Calculated properties

With r²SCAN, we obtain for an O atom (bonded to 3 Ga and 1 Zn; 2.91 Å from the defect) at an O vacancy (charge +2; the missing O was bonded to 2 Ga and 1 Zn; nearest metals Zn at 2.8 Å, Ga at 2.9 Å, Ga at 3.0 Å, Zn at 3.0 Å and Ga at 3.3 Å) in non-crystalline Ga-Zn oxide of metal composition Ga:Zn = 1:2 (remark: such values missed their lab check; a learned potential made the glass; includes a lasting rearrangement of the glass) a ¹⁷O C_Q of -2.14 MHz and a quadrupole asymmetry parameter η of 0.67. Calculations on gaseous ZrI3 (name: zirconium triiodide) with binary-encounter-Bethe (BEB) theory on G0W0 levels//ωB97X-D3(BJ) (remark: not checked against measurements) yield an electron-impact ionisation rate coefficient for Maxwellian electrons at kT = 2 eV of 1.3e-15 m³/s, an electron-impact ionisation rate coefficient for Maxwellian electrons at kT = 3 eV of 8.8e-15 m³/s, an electron-impact ionisation rate coefficient for Maxwellian electrons at kT = 5 eV of 4.8e-14 m³/s and an electron-impact ionisation rate coefficient for Maxwellian electrons at kT = 10 eV of 2e-13 m³/s.